Calculated properties

Lu1 O7 Sc1 Si2 (C2, monoclinic) by HSE06 (remark: doubtful: it includes the strain energy of another functional's geometry) -> energy of mixing ΔE_mix (reference states: Sc2Si2O7 and Lu2Si2O7, both in space group C2/m) 1.179 meV per atom